Computed values

Formula; Case; Theory; Remark; Result
splitting of chemisorbed AlClF2 into adsorbed AlF2 and a chlorine adatom on Al-terminated Ni2Al3(10-11); -; harmonic transition-state theory on rev-vdW-DF2; this method missed its lab check on barriers; "log10 of the forward rate constant in s⁻¹ (200 °C) 8.7; log10 of the forward rate constant in s⁻¹ (300 °C) 9.5; log10 of the forward rate constant in s⁻¹ (400 °C) 10.1; log10 of the backward rate constant in s⁻¹ (300 °C, per site at unit coverages) 10.4; log10 of the reaction probability per collision from the gas (300 °C) 0.0"
elementary step N2O* ⟶ NO* + N* on a Ru(0001) surface precovered with 4-isopropyltoluene at 0.6 nm⁻²; 1.59 nm² cell, cymene: p-cymene; harmonic transition-state theory on r2SCAN+rVV10//rev-vdW-DF2; the same calculation in rev-vdW-DF2 missed its lab check on clean surfaces' barriers; "log10 of the forward rate constant in s⁻¹ (200 °C) 11.8; log10 of the forward rate constant in s⁻¹ (300 °C) 12.0; log10 of the forward rate constant in s⁻¹ (400 °C) 12.1; log10 of the backward rate constant in s⁻¹ (300 °C, per site at unit coverages) -8.4"
reaction Co(tmeda)Cl2* → Co(CH3N(CH2)CH2CH2N(CH3)CH3)Cl2* + H* on Co/Si-terminated CoSi(100) precovered with 10.2 H per nm²; 1.56 nm² cell, tmeda: tetramethylethylenediamine; harmonic transition-state theory on RPBE//rev-vdW-DF2; "may be too fast, as any rise to the separated fragments isn't counted; the reactant is unbound in this method, so this means little"; "log10 of the forward rate constant in s⁻¹ (200 °C) -3.4; log10 of the forward rate constant in s⁻¹ (300 °C) -0.5; log10 of the forward rate constant in s⁻¹ (400 °C) 1.6"
the reaction Cu(hfac)2* + H* → Cu(hfac)* + Hhfac* on Al-terminated θ-CuAl2(001) precovered with 10.9 H per nm²; 1.83 nm² cell, Hhfac: hexafluoroacetylacetone (enol), hfac: hexafluoroacetylacetonate; harmonic transition-state theory on rev-vdW-DF2; "this method missed its lab check on clean surfaces' barriers; the surface itself rearranges; the layer rearranges into a higher form than its reference, and a lower one may exist; it may split as it lands; only an estimate, as no saddle converged; may be too fast, as any rise to the separated fragments isn't counted"; "log10 of the forward rate constant in s⁻¹ (200 °C, per site at unit coverages) 3.8; log10 of the forward rate constant in s⁻¹ (300 °C, per site at unit coverages) 5.4; log10 of the forward rate constant in s⁻¹ (400 °C, per site at unit coverages) 6.5"